With B3LYP-D4/C-PCM with 12 explicit outer waters, we obtain for the neutral complex [Hf(C$_6$H$_{10}$NO$_4$)(OH)(H$_2$O)$_2$] in water (capped trigonal prismatic, singlet, ligand bound by 2 alcohol O, 1 amine N and 1 carboxyl O; ligand, in any protonation state: bicinate) a number of solute–outer water hydrogen bonds with the solute as acceptor of 6.